We ran DFT-HSE06 on Au on Si's site next to C on Si's site in diamond cubic Si (Fd-3m) (charge -1, spin 1, about C3v symmetry, nucleus: Au with 1 C at 2.26 Å and 3 Si at 2.46 to 2.47 Å, part of the defect and with the most spin) (remark: transition-metal guests' couplings missed their lab check; the orbital term is left out, and may be large) and found that its ¹⁹⁷Au Fermi contact term a_iso is -38.6 MHz and its gold-197 anisotropic hf parameter b (A∥ = a + 2b) is -7.67 MHz.

When a gold interstitial defect in m-hafnium dioxide (charge 0, spin 1/2, about C1 symmetry, nucleus: Au with 3 O at 2.17 to 2.35 Å and 4 Hf at 2.59 to 2.81 Å, part of the defect and with the most spin) is calculated with DFT-HSE06 (remark: transition-metal guests' couplings missed their lab check; this charge is never the stable one), the ¹⁹⁷Au Fermi contact term a_iso is 1614 MHz and the gold-197 anisotropic hf parameter b (A∥ = a + 2b) is 4.32 MHz.

We ran DD-PBE0 on HSE06 geometries on a gold interstitial defect in beta-trisilicon tetranitride (charge 0, spin 1/2, about C3h symmetry, nucleus: Au with 9 N at 2.54 to 2.88 Å and 3 Si at 2.70 Å, part of the defect and with the most spin) (remark: transition-metal guests' couplings missed their lab check) and found that its ¹⁹⁷Au Fermi contact term a_iso is 2555 MHz and its gold-197 anisotropic hf parameter b (A∥ = a + 2b) is 1.01 MHz.

When a gold-for-gallium substitution in indium gallium zinc oxide (InGaZnO4) (P2/m, #10) (Ga and Zn ordered in rows, charge +1, spin 1/2, about Cs symmetry, nucleus: Au with 5 O at 1.98 to 2.24 Å, part of the defect, 2.24 Å from the atom with the most spin) is calculated with DD-PBE0 on HSE06 geometries (remark: transition-metal guests' couplings missed their lab check; the orbital term is left out, and may be large), the ¹⁹⁷Au Fermi contact term a_iso is -25.8 MHz and the gold-197 anisotropic hf parameter b (A∥ = a + 2b) is 13.0 MHz.

We ran PBEsol on HSE06 geometries on Au on Si's site in α-quartz SiO2 (P3221) (charge -2, spin 1/2, about C1 symmetry, nucleus: Au with 4 O at 1.97 to 2.38 Å, part of the defect and with the most spin) (remark: transition-metal guests' couplings missed their lab check; the orbital term is left out, and may be large) and found that its ¹⁹⁷Au Fermi contact term a_iso is 495 MHz and its gold-197 anisotropic hf parameter b (A∥ = a + 2b) is 15.0 MHz.